Task: estimate the DFT-r2SCAN result for SnCdP<sub>2</sub> chalcopyrite.
Answer: energy given off on taking up O2 6.38 eV per molecule and mass that the first step takes up as O2 38.2 %

Task: estimate the r²SCAN+rVV10 result for monoclinic Ag<sub>2</sub>KTe<sub>2</sub> in P2<sub>1</sub>/m (remark: the crystal is unstable).
Answer: energy given off on taking up O2 5.23 eV per molecule

Q: What does r²SCANh give for monoclinic Cd<sub>3</sub>LiRbS<sub>4</sub> in Cm (remark: the crystal is unstable)?
A: The energy given off on taking up O2 is 4.97 eV per molecule.

Q: What does r²SCAN+rVV10 give for InSiTe3 in P-31m?
A: The energy given off on taking up O2 is 8.76 eV per molecule and the mass that the first step takes up as O2 is 6.1 %.